Computed values

The reaction O-H* + MoO2Cl2 → O-MoO2Cl* + HCl at a full inhibitor layer of (3-aminopropyl)triethoxysilane (bound by APTES + H* → SiC7H18NO2* + C2H6O; 1.4 per nm²), less one molecule per cell, on a-SiO2 slab with 4.1 surface OH per nm² (10 Pa gas pressure, 1.45 nm² cell) was studied in transition-state theory on r2SCAN+rVV10 (remark: not checked against measurements; one patch of a glass that a learned potential made; the slab has a lower form; with estimated vibrations), where its Arrhenius activation energy of the reaction from the adsorbed state (400 °C) equals 1.20 eV, its log10 of the prefactor of the reaction from the adsorbed state in s⁻¹ (400 °C) equals 13.2, its log10 of the rate constant of the reaction from the adsorbed state in s⁻¹ (400 °C) equals 4.2, its log10 of the reverse rate constant in s⁻¹ (400 °C) equals 8.9 and its log10 of the reaction probability per collision (400 °C) equals -5.0.